Computed values

## (100) orthorhombic Cr-Co-Cu compound CrCoCu surface in No. 44, t_film = 3.7 Å
MACE-MPA-0 (machine-learned potential) results
surface energy: 2.14 J/m²

## (110) sphalerite-type CdTe surface, t_film = 6.8 Å
HSE06@PBE results
calculated smallest direct gap: 2.277 eV
expt.: bulk CdTe (zinc blende, F-43m): band gap 1.5 eV

## cubic Ni-Mn-Al compound Ni4MnAl3 in No. 229
WC results
remark: not the ground state; doubtful: it includes the strain energy of another functional's geometry
energy of mixing from NiAl and NiMn in the Pm-3m structure: -16.77 meV/atom

## (11-20) trigonal Al3NPAs surface in No. 156, t_film = 5.5 Å
PET-OMat-S (machine-learned potential) results
surface energy: 0.54 J/m²

## (110) bcc In surface, t_film = 13.5 Å
DFT-PBE results
work function: 3.82 eV
expt.: In (phase not stated): work function 4.12 eV (polycrystal or average over low-index faces)

## monoclinic Fe2SbAsS2 in No. 7
DFT-PBE results
elastic Debye temperature: 513.9 K

## rhombohedral cadmium scandium indium oxide (CdScInO4) in No. 160
hybrid DFT (HSE06) results
calculated widest gap near the Fermi level: 2.574 eV
calculated gap between filled and empty levels: 2.574 eV

## monoclinic Mo3SeS5 in No. 8, two-dimensional crystal, layer number N = 1
SCAN results
remark: doubtful
ionization energy: 5.88 eV

## tetragonal europium palladium silicide (EuPd2Si2) in No. 139
DFT-PBE results
calculated band gap: 0.00 eV

## Li4Mg2PbSn in R-3m, neutral Li-on-Sn antisite, 32-atom cell
DFT-PBE results
mean outward shift of the defect site's first shell of neighbours: 0.036 Å
largest shift of a host atom: 0.038 Å

## orthorhombic Sb2Se3 in No. 62
PBE+D3(BJ) results
remark: doubtful: the k-points may have missed a band edge, or a crossing of bands
electron effective mass: 0.50 electron masses
expt.: electron mass 2.2 m_e

## Y2Sc2InN5 in C2/m, (100) surface, 14.3 Å film
DFT-PBEsol results
surface energy: 3.06 J/m²

## Nb, thin (001)-oriented layer, about 10 Å thick, with titanium in place of the outermost niobium
DFT (LDA) results
density of states within about 0.2 eV of the Fermi level: 1.306 states/eV per atom

## CaZn2Ge2 in P4/nmm
DFT (LDA) results
density of states within about 0.2 eV of the Fermi level: 0.197 states/eV per atom

## tetragonal sodium tin sulfide (Na4SnS4) in No. 114, (001) facet, t_film = 10.4 Å
DFT (r2SCAN) results
ionization energy: 6.17 eV

## tetragonal tantalum silicide (Ta2Si) in No. 140, Hf dopant on a Ta site (HfTa), x_Hf = 25%
DFT-PBEsol results
lattice constant a: 6.220 Å
lattice constant c: 5.077 Å
mean distance from the doped site to its 15 nearest neighbours: 3.040 Å
change in volume per atom: 3.167 %

## orthorhombic hafnium zirconium nitride (Hf2Zr3N5) in No. 71
PET-OMat-S (machine-learned potential) results
shear modulus (Hill average): 131.3 GPa
Young's modulus (Hill average): 333.7 GPa
Poisson's ratio (Hill average): 0.270
longitudinal speed of sound in a polycrystal: 6.545 km/s
transverse speed of sound in a polycrystal: 3.672 km/s
elastic Debye temperature: 532.2 K

## cubic Cd4Te3S in No. 215
PET-MAD-S 1.6 (machine-learned potential) results
highest zone-centre vibration of the computed cell: 228.1 cm⁻¹
energy of mixing from CdTe and CdS in the F-43m structure: 26.52 meV/atom

## (010) MnP-type PtGe surface, t_film = 7.4 Å
DFT-PBE results
work function: 4.76 eV

## rhombohedral Tl3VSe3S in No. 160
DFT (LDA) results
remark: doubtful: it includes the strain energy of another functional's geometry
energy of mixing from Tl3VSe4 and Tl3VS4 in the I-43m structure: -1.378 meV/atom

## Ag-Zn compound Ag3Zn, thin (111)-oriented layer, with a thickness of about 9 Å
WC results
calculated band gap: 0.00 eV

## monoclinic Cd6TeSSe4 in No. 8
PW91 results
remark: doubtful: it includes the strain energy of another functional's geometry
energy of mixing from Cd3SSe2 and Cd3TeSe2 in the Cmc21 structure: 2.945 meV/atom

## antifluorite Mg2Ge in No. 225, Sn dopant on a Ge site (SnGe), 1 in every 8 substituted
DFT-PBEsol results
calculated gap between filled and empty levels: 0.000 eV

## 4H-SiC in P63mc, (10-10) surface, 10.7 Å film, hydrogen-capped
DFT-PBEsol results
electron affinity: 2.52 eV